Calculated properties

pyrochlore Bi2Ru2O7 (100)/L12 VRh3 (100) junction by r²SCAN+rVV10 => ideal work of separation (W_sep) 2.88 J/m2, minimum atom–atom distance between film and substrate 1.80 Å, Φ(Bi2Ru2O7) − Φ(VRh3) -0.635 eV
monoclinic NbSb2 (20-1)/rhombohedral Sb (0001) junction by r²SCAN+rVV10 => ideal work of separation (W_sep) 0.566 J/m2, minimum atom–atom distance between film and substrate 2.91 Å, Φ(NbSb2) − Φ(Sb) 0.539 eV
A15 Nb3Au (100)/cubic PbTe (100) junction by r²SCAN+rVV10 (remark: this method failed a lab check: work of separation) => ideal work of separation (W_sep) 1.89 J/m2
cubic LaRu2 (110)/cubic TiN (100) junction by r²SCAN+rVV10 => ideal work of separation (W_sep) 2.82 J/m2, minimum atom–atom distance between film and substrate 1.99 Å, Φ(LaRu2) − Φ(TiN) 0.884 eV
L21 Co2FeGa (110)/cubic ZrRh3 (110) junction by r²SCAN+rVV10 => ideal work of separation (W_sep) 4.29 J/m2, minimum atom–atom distance between film and substrate 2.48 Å, Φ(Co2FeGa) − Φ(ZrRh3) 0.266 eV
Fm-3m Mg2Sn(111) on P-3m1 HfS2(0001) by r²SCAN+rVV10 => ideal work of separation (W_sep) 0.589 J/m2, minimum atom–atom distance between film and substrate 2.51 Å, interface dipole -1.73 eV
Pb(111) on SiO2(110) (rutile structure) by r²SCAN+rVV10 (remark: this method failed a lab check: a work of adhesion's change between two substrates) => separation work 0.450 J/m2, metal–substrate work of adhesion Wa (not exceeding 2σ_metal) 0.446 J/m2, contact angle 92.4 degrees; vs measured: Pb on SiO2: work of adhesion = 0.203 J/m² (1000 K, liquid metal, in He, sessile drop)
Fm-3m VN(100) on P63/mmc BN(0001) by r²SCAN+rVV10 (remark: this method failed a lab check: work of separation) => ideal work of separation (W_sep) 0.459 J/m2
orthorhombic NiSi (111)/hexagonal Ti (0001) junction, fit 3 by r²SCAN+rVV10 => ideal work of separation (W_sep) 4.36 J/m2, minimum atom–atom distance between film and substrate 2.34 Å, Φ(NiSi) − Φ(Ti) 0.162 eV
cubic GeTe (110)/tetragonal CuGaTe2 (110) junction by r²SCAN+rVV10 => ideal work of separation (W_sep) 0.679 J/m2, minimum atom–atom distance between film and substrate 2.64 Å, interface dipole -0.0422 eV
cubic GaAs (110)/chalcopyrite AgAlTe2 (101) junction by r²SCAN+rVV10 => ideal work of separation (W_sep) 0.401 J/m2, minimum atom–atom distance between film and substrate 2.48 Å, interface dipole -0.0156 eV
cubic Cu3Au (100)/PbFCl-type LaSF (101) junction, fit 3 by r²SCAN+rVV10 (remark: this method failed a lab check: work of separation) => ideal work of separation (W_sep) 1.34 J/m2
C15 NdMg2 (111)/fcc Au (111) junction by r²SCAN+rVV10 => ideal work of separation (W_sep) 2.86 J/m2, minimum atom–atom distance between film and substrate 2.66 Å, Φ(NdMg2) − Φ(Au) -1.95 eV
L12 CuAu3 (110)/orthorhombic Ba3P4 (010) junction, fit 3 by r²SCAN+rVV10 (remark: this method failed a lab check: work of separation) => ideal work of separation (W_sep) 1.49 J/m2
tetragonal FePt (101)/tetragonal CoPt (101) junction by r²SCAN+rVV10 => ideal work of separation (W_sep) 4.38 J/m2, minimum atom–atom distance between film and substrate 2.64 Å, Φ(FePt) − Φ(CoPt) -0.337 eV
tetragonal LuPO4 (100)/orthorhombic GeS (100) junction by r²SCAN+rVV10 => ideal work of separation (W_sep) 0.308 J/m2, minimum atom–atom distance between film and substrate 2.82 Å, interface dipole 0.0434 eV
TiAl(101) on AlF3(10−10) (rhombohedral trifluoride structure) by r²SCAN+rVV10 (remark: this method failed a lab check: a work of adhesion's change between two substrates) => separation work 1.11 J/m2, metal–substrate work of adhesion Wa (not exceeding 2σ_metal) 1.11 J/m2, contact angle 117 degrees
orthorhombic Ag2BaSnS4 (001)/rhombohedral Al2O3 (01-12) junction by r²SCAN+rVV10 => ideal work of separation (W_sep) 0.796 J/m2, minimum atom–atom distance between film and substrate 2.37 Å, interface dipole 0.248 eV
orthorhombic SrZrO3 (010)/NaCl-type LiH (100) junction by r²SCAN+rVV10 => ideal work of separation (W_sep) 1.17 J/m2, minimum atom–atom distance between film and substrate 1.95 Å, interface dipole -0.0880 eV
P63/mmc Sm(0001) on Im-3m Cr(111) by r²SCAN+rVV10 => ideal work of separation (W_sep) 3.26 J/m2, minimum atom–atom distance between film and substrate 2.65 Å, Φ(Sm) − Φ(Cr) -0.383 eV
Pmmn RuB2(001) on P21/c ZrO2(110) by r²SCAN+rVV10 (remark: this method failed a lab check: work of separation) => ideal work of separation (W_sep) 2.05 J/m2
hexagonal TaSi2 (10-11)/fcc Au (111) junction by r²SCAN+rVV10 => ideal work of separation (W_sep) 2.72 J/m2, minimum atom–atom distance between film and substrate 2.41 Å, Φ(TaSi2) − Φ(Au) -0.601 eV
cubic GaAs (111)B/trigonal CaZn2As2 (0001) junction by r²SCAN+rVV10 => ideal work of separation (W_sep) 1.05 J/m2, minimum atom–atom distance between film and substrate 2.40 Å, interface dipole 0.371 eV
D03 LaMg3 (110)/α-W (110) junction by r²SCAN+rVV10 => ideal work of separation (W_sep) 2.95 J/m2, minimum atom–atom distance between film and substrate 2.77 Å, Φ(LaMg3) − Φ(W) -1.32 eV